Computed values

Compound	Symmetry	Functional	Result
tetragonal BaYS₂F	P4/mmm	DFT (LDA)	ΔEf -2.82 eV atom⁻¹
hexagonal KSrSb	P6₃/mmc	PBE0-1/3	calculated energy gap 2.03 eV